DFT results

Task: estimate the r²SCAN result for interstitial H in amorphous InGaZnO4 (cooled at 270 K/ps) (charge -1, as a hydroxyl whose O is bonded to Zn at 2.04 Å, Zn at 2.08 Å, Ga at 2.17 Å, with the next O 2.11 Å from H) (remark: a learned potential made the glass; this method's wavenumbers just missed their lab check).
Answer: ω(O-H), harmonic stretch 3485 cm^-1, bond length d(O-H) 0.979 Å and Bader charge of the hydrogen atom 0.59 e